We ran r²SCAN+rVV10 on GaN₆P₃ in #15 and found that its magnetic moment is 0.00 Bohr magnetons per atom.

We ran DFT-r2SCAN on Ag3PdGaO4 in P2/m and found that its magnetic moment is 0.00 Bohr magnetons per atom.

When Pt3AgO in P2/m is calculated with DFT-r2SCAN (remark: the magnetic order is undecided), the magnetic moment is 0.09 Bohr magnetons per atom.

We ran r²SCAN+U on Ag₂Cu₂Fe₅NaSe₁₀ in #82 and found that its magnetic moment is 0.00 Bohr magnetons per atom.

We ran DFT-r2SCAN on GeLiRu in #63 and found that its magnetic moment is 0.00 Bohr magnetons per atom.

When FeO₆Sc₂Y in #62 is calculated with r²SCAN+U (remark: the magnetic order is undecided), the magnetic moment is 0.00 Bohr magnetons per atom.

We ran DFT-r2SCAN on Ga₃Ni₆Ta₂V in #71 and found that its magnetic moment is 0.00 Bohr magnetons per atom.

We ran r²SCAN+rVV10 on BeP2 in I-42d and found that its magnetic moment is 0.00 Bohr magnetons per atom.

When Au₂GaSi₂ in #164 is calculated with DFT-r2SCAN, the magnetic moment is 0.00 Bohr magnetons per atom.

When BP₂Sc in #122 is calculated with DFT-r2SCAN, the magnetic moment is 0.00 Bohr magnetons per atom.

We ran DFT-r2SCAN on MnN₂Nd in #122 (remark: 4f moments left out) and found that its magnetic moment is 0.00 Bohr magnetons per atom.

When AgGePd₃ in #139 is calculated with DFT-r2SCAN, the magnetic moment is 0.00 Bohr magnetons per atom.

We ran DFT-r2SCAN on FeHf₂Nb in #63 (remark: the magnetic order is undecided) and found that its magnetic moment is 0.00 Bohr magnetons per atom.

When BaGe₂Y in #59 is calculated with DFT-r2SCAN, the magnetic moment is 0.00 Bohr magnetons per atom.

We ran DFT-r2SCAN on NaO₃Sb in #63 and found that its magnetic moment is 0.00 Bohr magnetons per atom.

When MgO₅V₄ in #87 is calculated with r²SCAN+U, the magnetic moment is 0.00 Bohr magnetons per atom.

When AuMnSi₂ in #25 is calculated with DFT-r2SCAN (remark: the magnetic order is undecided), the magnetic moment is 0.21 Bohr magnetons per atom.

When BaInN₅Nb₂ in #62 is calculated with DFT-r2SCAN, the magnetic moment is 0.00 Bohr magnetons per atom.

When Ni5SiB2 in I4/mcm is calculated with DFT-r2SCAN, the magnetic moment is 0.00 Bohr magnetons per atom.

We ran r²SCAN+U on MnO₅V₄ in #36 and found that its magnetic moment is 0.00 Bohr magnetons per atom.

When NiO₅Si₂ in #15 is calculated with r²SCAN+U (remark: the magnetic order is undecided), the magnetic moment is 0.00 Bohr magnetons per atom.

When O₇V₂Zn₂ in #14 is calculated with DFT-r2SCAN, the magnetic moment is 0.00 Bohr magnetons per atom.

We ran DFT-r2SCAN on AlFe₂Zn in #139 and found that its magnetic moment is 0.00 Bohr magnetons per atom.

We ran DFT-r2SCAN on FeMn₅ in #12 and found that its magnetic moment is 0.00 Bohr magnetons per atom.

When LaO₃Sr₂ in #139 is calculated with DFT-r2SCAN, the magnetic moment is 0.00 Bohr magnetons per atom.

We ran r²SCAN+U on AlBO₅V in #51 (remark: the magnetic order is undecided) and found that its magnetic moment is 0.12 Bohr magnetons per atom.

When BaBiCuF₇ in #33 is calculated with DFT-r2SCAN, the magnetic moment is 0.00 Bohr magnetons per atom.

We ran DFT-r2SCAN on Hf2GeO2 in R-3m and found that its magnetic moment is 0.00 Bohr magnetons per atom.

When F₅GeScSe in #74 is calculated with r²SCAN+rVV10, the magnetic moment is 0.00 Bohr magnetons per atom.

We ran r²SCAN+rVV10 on SbSc₂Te₃ in #8 and found that its magnetic moment is 0.00 Bohr magnetons per atom.

When Co₂MoNbS₆ in #166 is calculated with r²SCAN+rVV10, the magnetic moment is 0.04 Bohr magnetons per atom.

When NTi is calculated with DFT-PBEsol, the magnetic moment is 0.00 Bohr magnetons per atom.